DFT results

When Ag5PdSc6 (Cmmm) is calculated with r²SCAN, the real dielectric function ε_1(633 nm) is -2.9 and the Im(ε) at 633 nm is 6.2.
We ran r²SCAN on Zn8Sc3 (Immm) and found that its real dielectric function ε_1(633 nm) is -4.4 and its Im(ε) at 633 nm is 11.
When In2AgCa8 (C2/m) is calculated with r²SCAN, the real dielectric function ε_1(633 nm) is -6.7 and the Im(ε) at 633 nm is 11.
We ran r²SCAN on AgIrMg2 (P4/mmm) and found that its real dielectric function ε_1(633 nm) is -10 and its Im(ε) at 633 nm is 18.
When AgPt4Fe (P4/mmm) is calculated with r²SCAN, the real dielectric function ε_1(633 nm) is -14 and the Im(ε) at 633 nm is 24.
When CuPdV (P4/nmm) is calculated with r²SCAN, the real dielectric function ε_1(633 nm) is -1.2 and the Im(ε) at 633 nm is 30.
When Sc3BiSb2 (Immm) is calculated with r2SCAN+rVV10, the real dielectric function ε_1(633 nm) is 8.5 and the Im(ε) at 633 nm is 17.
When MgRh3In2 (Cmmm) is calculated with r²SCAN, the real dielectric function ε_1(633 nm) is -1.3 and the Im(ε) at 633 nm is 20.
When La2ScIr4Ge3 (P-4m2) is calculated with r²SCAN, the real dielectric function ε_1(633 nm) is 10 and the Im(ε) at 633 nm is 13.
When SnTi2 (P63/mmc) is calculated with r²SCAN, the real dielectric function ε_1(633 nm) is 4.6 and the Im(ε) at 633 nm is 21.
When Sr3In9Sn2 (Immm) is calculated with r²SCAN, the real dielectric function ε_1(633 nm) is -6.1 and the Im(ε) at 633 nm is 24.
We ran r²SCAN on Zn3Cu2Rh2 (R-3m) and found that its real dielectric function ε_1(633 nm) is -4.5 and its Im(ε) at 633 nm is 17.
When CoV3Ti2 (R-3m) is calculated with r²SCAN, the real dielectric function ε_1(633 nm) is -8.7 and the Im(ε) at 633 nm is 29.
When Ga3PtSc3 (C2/m) is calculated with r²SCAN, the real dielectric function ε_1(633 nm) is -2.4 and the Im(ε) at 633 nm is 15.
We ran r²SCAN on ZrRuIr2 (P4/mmm) and found that its real dielectric function ε_1(633 nm) is -6.5 and its Im(ε) at 633 nm is 23.
We ran r²SCAN on Y4SeS3 (Pm-3m) and found that its real dielectric function ε_1(633 nm) is -7.1 and its Im(ε) at 633 nm is 1.7.